Simulation summary

We ran DFT (r2SCAN) on InRhTiO5 [P2_1/c] and found that its crystallographic density Dx is 6.44 g/cc, its E_hull (compound itself excluded from the hull) is 24 meV atom⁻¹ and its atomisation energy per atom is 5.42 eV per atom.